1. hafnium diboride (P6/mmm), Bi incorporated on the Hf sublattice, rich limits set by the pure elements or spontaneous vacancies, ignoring other compounds: RPBE on r2SCAN geometries (remark: not checked against measurements; may not be converged with the cell's size) Bi impurity formation energy in the Hf-rich limit, referenced to bulk Bi 8.48 eV, Bi impurity formation energy in the B-rich limit, referenced to bulk Bi 5.54 eV
2. ruthenium(IV) oxide (P42/mnm), nitrogen trapped by the ruthenium vacancy, N next to 1 O, one O atom moved from its own site to a site of Ru, including the vacancy's formation, N taken from NH3 with release of H2, removed Ru referred to the pure element: r2SCAN+rVV10 on rescaled r2SCAN geometries (remark: not checked against measurements; run without spin, though r2SCAN would give the crystal moments) dissolution energy neglecting zero-point vibrations 5.97 eV, E_sol incl. r2SCAN ZPE 5.59 eV
3. iridium dioxide (P42/mnm), Au incorporated on the O sublattice, rich limits set by the pure elements or spontaneous vacancies, ignoring other compounds: RPBE on r2SCAN geometries (remark: not checked against measurements) Au impurity formation energy in the Ir-rich limit, referenced to bulk Au 5.47 eV, Au impurity formation energy in the O-rich limit, referenced to bulk Au 6.38 eV
4. Sb interstitial in a-Ru72B28, relaxed from the largest voids, mean over sites: PBEsol on r2SCAN geometries (remark: not checked against measurements; a learned potential made the glass) solution energy referenced to bulk Sb 1.16 eV
5. Ru2Al3 intermetallic (I4/mmm), Nb incorporated on the Ru sublattice: optB86b-vdW on r2SCAN geometries (remark: not checked against measurements) defect formation energy of dissolved Nb, chemical potentials fixed by bulk Nb and bulk Ru 1.73 eV
6. tungsten mononitride (Pm-3m), Pt incorporated on the W sublattice, rich limits set by the pure elements or spontaneous vacancies, ignoring other compounds: PBEsol on r2SCAN geometries (remark: not checked against measurements) Pt impurity formation energy in the W-rich limit, referenced to bulk Pt 3.16 eV, Pt impurity formation energy in the N-rich limit, referenced to bulk Pt 2.07 eV
7. amorphous Ta3N5, one He atom, at one cell's lowest site, centred 2.53 Å from the nearest atom of the undisturbed glass, closest contact He to N 2.57 Å: r2SCAN on r2SCAN+rVV10 geometries (remark: not checked against measurements; a learned potential made the glass) incorporation energy relative to the isolated gas species (negative if bound) 0.34 eV
8. Zr (P63/mmc), Os on Zr's site: optB86b-vdW on r2SCAN geometries (remark: not checked against measurements) solution energy of Os relative to bulk Os 0.30 eV
9. tantalum metal (P42/mnm), substitutional Fe impurity, the lowest of the inequivalent sites: DFT-r2SCAN (remark: not checked against measurements) solution energy of Fe relative to bulk Fe 0.18 eV
10. an extra Sn atom in amorphous Zr2Al2O7, charge +4, Fermi level at mid-gap, mean over cells' lowest sites: HSE06 on r2SCAN geometries (remark: not checked against measurements; a learned potential made the glass) solution energy referenced to the isolated Sn atom -2.35 eV
11. Bi interstitial in a-La2O3, charge +5, Fermi level at mid-gap, mean over cells' lowest sites: DFT-r2SCAN (remark: not checked against measurements; a learned potential made the glass; the glass settled further in some cells; charge or spin leaves the guest in some cells) solution energy referenced to bulk Bi 3.81 eV, solution energy referenced to the isolated Bi atom 1.53 eV
12. tantalum aluminum carbide (Ta2AlC) (P63/mmc), Fe incorporated on the C sublattice: optB86b-vdW on r2SCAN geometries (remark: not checked against measurements) dissolution energy of Fe with bulk Fe and diamond as reference states 5.23 eV
13. Ti3SiC2 (P63/mmc), Ge on Si's site: PBEsol on r2SCAN geometries (remark: not checked against measurements) defect formation energy of dissolved Ge, chemical potentials fixed by bulk Ge and bulk Si -0.08 eV
14. titanium monosilicide (Pnma), Au incorporated on the Ti sublattice, rich limits set by the pure elements or spontaneous vacancies, ignoring other compounds: RPBE on r2SCAN geometries (remark: not checked against measurements) Au impurity formation energy in the Ti-rich limit, referenced to bulk Au 3.13 eV, Au impurity formation energy in the Si-rich limit, referenced to bulk Au 1.65 eV
15. titanium mononitride (Fm-3m), Bi incorporated on the N sublattice, rich limits set by the pure elements or spontaneous vacancies, ignoring other compounds: RPBE on r2SCAN geometries (remark: not checked against measurements) Bi impurity formation energy in the Ti-rich limit, referenced to bulk Bi 9.86 eV, Bi impurity formation energy in the N-rich limit, referenced to bulk Bi 11.63 eV
16. Li interstitial in a-Ru37Ta37N26, relaxed from the largest voids, mean over sites: RPBE on r2SCAN geometries (remark: not checked against measurements; a learned potential made the glass) solution energy referenced to bulk Li -0.11 eV
17. tantalum disilicide (P6222), La incorporated on the Ta sublattice, rich limits set by the pure elements or spontaneous vacancies, ignoring other compounds: optB86b-vdW on r2SCAN geometries (remark: not checked against measurements) La impurity formation energy in the Ta-rich limit, referenced to bulk La 3.70 eV, La impurity formation energy in the Si-rich limit, referenced to bulk La 2.34 eV
18. NiSi (Pnma), Br trapped at a vacancy of Ni, Br next to 5 Ni and 3 Si, one Si atom moved from its own site to a site of Ni, including the vacancy's formation, Br taken from Br2 gas, removed Ni referred to the pure element: RPBE on rescaled r2SCAN geometries (remark: not checked against measurements) dissolution energy neglecting zero-point vibrations 5.44 eV, E_sol incl. r2SCAN ZPE 5.46 eV
19. vanadium monocarbide (Fm-3m), one B atom captured by the V monovacancy, B next to 4 C, host C displaced off the lattice sites, including the vacancy's formation, B taken from B2H6 with release of H2, removed V referred to the pure element: r2SCAN+rVV10 on rescaled r2SCAN geometries (remark: not checked against measurements; run without spin, though r2SCAN would give the crystal moments) dissolution energy neglecting zero-point vibrations 3.82 eV, E_sol incl. r2SCAN ZPE 3.50 eV
20. hafnium monocarbide (Fm-3m), Sc incorporated on the Hf sublattice: PBEsol on r2SCAN geometries (remark: not checked against measurements) defect formation energy of dissolved Sc, chemical potentials fixed by bulk Sc and bulk Hf 1.08 eV
21. tantalum mononitride (P-62m), In incorporated on the Ta sublattice, the lowest of the inequivalent sites: optB86b-vdW on r2SCAN geometries (remark: not checked against measurements; may not be converged with the cell's size) defect formation energy of dissolved In, chemical potentials fixed by bulk In and bulk Ta 4.00 eV
22. zirconium disilicide (Cmcm), phosphorus trapped by the zirconium vacancy, P next to 2 Si and 5 Zr, one Si atom moved from its own site to a site of Zr, including the vacancy's formation, P taken from PH3 with release of H2, removed Zr referred to the pure element: PBEsol on rescaled r2SCAN geometries (remark: not checked against measurements) dissolution energy neglecting zero-point vibrations 3.92 eV, E_sol incl. r2SCAN ZPE 3.74 eV
23. Ag (Fm-3m), Ru on Ag's site: PBEsol on r2SCAN geometries (remark: not checked against measurements) solution energy of Ru relative to bulk Ru 1.91 eV
24. niobium disilicide (P6222), Mn incorporated on the Si sublattice, rich limits set by the pure elements or spontaneous vacancies, ignoring other compounds: optB86b-vdW on r2SCAN geometries (remark: not checked against measurements) Mn impurity formation energy in the Nb-rich limit, referenced to bulk Mn 0.66 eV, Mn impurity formation energy in the Si-rich limit, referenced to bulk Mn 1.46 eV